KBaSbO4 [I4mm] by r²SCAN -> mean Bader basin volume (K) 17.9 Å³, mean Bader basin volume (Ba) 24.0 Å³, mean Bader basin volume (Sb) 9.0 Å³, mean Bader basin volume (O) 14.5 Å³
Y2RhSi2 (yttrium rhodium silicide) [P4/mbm] by r²SCAN -> mean Bader basin volume (Y) 15.4 Å³, mean Bader basin volume (Rh) 24.2 Å³, mean Bader basin volume (Si) 20.3 Å³
SrCa2PdPt6B2 [R-3m] by r²SCAN -> mean Bader basin volume (Sr) 15.5 Å³, mean Bader basin volume (Ca) 13.6 Å³, mean Bader basin volume (Pd) 20.7 Å³, mean Bader basin volume (Pt) 20.9 Å³, mean Bader basin volume (B) 6.5 Å³
ordered Hf1.5Zr0.5Ge [Fmm2] by r²SCAN -> mean Bader basin volume (Hf) 18.8 Å³, mean Bader basin volume (Zr) 17.0 Å³, mean Bader basin volume (Ge) 21.5 Å³
CsRbSiTe2S [C2/m] by r²SCAN+rVV10 -> mean Bader basin volume (Cs) 39.9 Å³, mean Bader basin volume (Rb) 32.4 Å³, mean Bader basin volume (Si) 11.7 Å³, mean Bader basin volume (Te) 56.5 Å³, mean Bader basin volume (S) 37.4 Å³
copper ultraphosphate [P-1] by r²SCAN+U -> mean Bader basin volume (Cu) 9.1 Å³, mean Bader basin volume (P) 2.9 Å³, mean Bader basin volume (O) 16.0 Å³
Sc6WTe2 (scandium tungsten telluride) [P-62m] by r²SCAN -> mean Bader basin volume (Sc) 13.9 Å³, mean Bader basin volume (W) 45.5 Å³, mean Bader basin volume (Te) 38.9 Å³
RbBeVO4 (rubidium beryllium vanadium oxide) [Pna21] by r²SCAN -> mean Bader basin volume (Rb) 26.4 Å³, mean Bader basin volume (Be) 1.4 Å³, mean Bader basin volume (V) 7.5 Å³, mean Bader basin volume (O) 16.8 Å³
orthorhombic perovskite CaCoO3 [Pnma] by r²SCAN+U -> mean Bader basin volume (Ca) 11.0 Å³, mean Bader basin volume (Co) 7.1 Å³, mean Bader basin volume (O) 11.9 Å³
BaGa2UCl8 (barium gallium uranium chloride) [Pmmm] by r²SCAN+rVV10 -> mean Bader basin volume (Ba) 26.1 Å³, mean Bader basin volume (Ga) 22.8 Å³, mean Bader basin volume (U) 19.0 Å³, mean Bader basin volume (Cl) 29.6 Å³
Ba-Zn-Ga compound Ba3Zn4Ga2 [C2/m] by r²SCAN -> mean Bader basin volume (Ba) 30.5 Å³, mean Bader basin volume (Zn) 26.4 Å³, mean Bader basin volume (Ga) 30.3 Å³
Cs3Ca2NpS6 [C2/m] by r²SCAN+rVV10 -> mean Bader basin volume (Cs) 35.5 Å³, mean Bader basin volume (Ca) 13.7 Å³, mean Bader basin volume (Np) 18.3 Å³, mean Bader basin volume (S) 32.9 Å³
KCdPuBr6 [P-31c] by r²SCAN+U -> mean Bader basin volume (K) 23.3 Å³, mean Bader basin volume (Cd) 17.2 Å³, mean Bader basin volume (Pu) 21.7 Å³, mean Bader basin volume (Br) 42.8 Å³
CsSb4O6Br [P6/mmm] by r²SCAN+rVV10 -> mean Bader basin volume (Cs) 36.7 Å³, mean Bader basin volume (Sb) 22.2 Å³, mean Bader basin volume (O) 17.5 Å³, mean Bader basin volume (Br) 41.7 Å³
BaLa2PtO5 [P4/mbm] by r²SCAN -> mean Bader basin volume (Ba) 23.6 Å³, mean Bader basin volume (La) 17.3 Å³, mean Bader basin volume (Pt) 19.1 Å³, mean Bader basin volume (O) 12.9 Å³
Rb2UI6 (rubidium uranium iodide) [P21/c] by r²SCAN+U -> mean Bader basin volume (Rb) 31.1 Å³, mean Bader basin volume (U) 21.9 Å³, mean Bader basin volume (I) 56.0 Å³